First-principles data

formula & symmetry & system & functional & H₂O adsorption energy using the regularized-restored SCAN (r²SCAN) functional [eV] & NH₃ adsorption energy using the regularized-restored SCAN (r²SCAN) functional [eV] & adsorption energy of H₂O relative to that of NH₃ at the r²SCAN level [eV] \\
\hline
(0001) W₇Mo surface & R3̄m, rhombohedral & slab: large & r²SCAN & -0.88 & -1.23 & 0.35 \\
(112̄0) ErFe₃Co₂ surface & P6/mmm, hexagonal & slab: large & r²SCAN & -1.22 & -1.13 & -0.093 \\
ε-Ag3Sn & Pmmn & (001) surface & r²SCAN & -0.29 & -0.45 & 0.159 \\
(110) Heusler ScCu₂Al surface & - & - & r²SCAN & -1.02 & -1.20 & 0.18 \\
MnCo2Ga3 & P4/mmm & (103) surface & r²SCAN & -0.40 & -0.72 & 0.322 \\
(310) FeCo₄ surface & I4/m, tetragonal & - & r²SCAN & -0.55 & -0.91 & 0.367 \\
(0001) WRu₃ surface & P6₃/mmc, hexagonal & slab: large & r²SCAN & -0.65 & -1.05 & 0.40 \\